Calculated properties

We ran LAK on r2SCAN geometries on In2O3:I (Ia-3, [I] = 9.5×10²⁰ cm⁻³, 2.08% of O sites) (periodic charge-neutral doping, pristine r2SCAN lattice constants, SOC not included) (remark: not checked against measurements) and found that its theoretical band center of the second-lowest in-gap dopant band relative to E_VBM is 0.57 eV, its theoretical bottom of the second-lowest impurity band in the gap above the valence band edge is 0.56 eV, its theoretical highest energy of the second in-gap impurity band from the bottom above the top of the valence band is 0.59 eV, its band filling of the second-lowest impurity band inside the gap is 100 %, its fraction of the second-lowest impurity band in the gap localized on I is 23 % and its iodine-neighbour weight of the 2nd-lowest impurity band in the gap is 4 %.